{"compound": "Ba2OI2", "space_group": "Ibam", "method": "DD-r2SCANH with spin-orbit coupling", "calculated bandgap energy [eV]": 4.84}